Calculations on Bi1 Br1 Ca1 S2 (C2/m) with hybrid DFT (HSE06) yield a minimum atomic pair distance r<sub>min</sub> of 2.571 Å. With DFT (PBEsol), we obtain for a neutral Mn antisite on the Nb site (Mn<sub>Nb</sub>) in Ir1 Mn3 Nb2 (P6<sub>3</sub>/mmc) (36-atom supercell, referenced to the pure elements) (remark: doubtful: the cells may be in different spin or electronic states, so their differences needn't come from the stated change) an energy of formation of 0.88 eV. With DFT (PBEsol), we obtain for a Sn atom occupying a Ta lattice site (Sn<sub>Ta</sub>) in Mg2 N3 Ta1 (C2/m) (sublattice concentration 1/6) a substitutional energy of 5.56 eV. Calculations on AlB2-type HfB<sub>2</sub> with DFT (r2SCAN) yield a unit-cell edge length a of 3.136 Å and a c-axis lattice parameter of 3.480 Å. As measured, HfB2 (P6/mmm) has a = 3.139, c = 3.473 Å (AlB2 type). With DFT (r2SCAN), we obtain for a Zn atom occupying an Al lattice site (Zn<sub>Al</sub>) (site 2 of 2) in ordered Sc<sub>0.375</sub>In<sub>0.375</sub>Al<sub>0.25</sub>N (P3m1) (sublattice concentration 1/4) a substitutional energy of 4.63 eV. With DFT (r2SCAN), we obtain for a neutral S-site vacancy (V<sub>S</sub>) (next to 1 Ti and 2 Zr) in a sheet of ordered Zr<sub>0.75</sub>Ti<sub>0.25</sub>S<sub>2</sub> (supercell of 36 atoms) a distance between the outermost atomic planes of 3.078 Å, an average displacement of first-nearest-neighbor atoms away from the defect site of 0.425 Å and a maximum displacement of a host atom from its unrelaxed position of 0.443 Å. Calculations on ordered HgSe<sub>0.4</sub>Te<sub>0.6</sub> (Imm2) with MACE-MPA-0 (machine-learned potential) yield a volume per atom of 34.7 A^3/atom. Calculations on Mn3 Rh1 Se8 (P-3m1) with DFT (PBEsol) yield a net magnetic moment μ of 0.70 μ_B/atom.